{"formula": "Q³ α-cristobalite SiO2(101) surface (4.9 SiOH nm⁻²)", "case": "band of the O-H stretch of hydrogen-bonded OH bonded to Si (one mode per cell) at the reacting site after the step O-Ru(C5H5)* + HCOOH → O-Ru(O2CH)* + CpH (earlier: RuCp2 binds at O-H and loses Cp as CpH), slab model with a cell area of 1.6 nm²", "xc": "rev-vdW-DF2", "remark": "not checked against measurements; the product may have lower forms", "IR band intensity per simulation cell (electric field along the surface normal) [km/mol]": 190}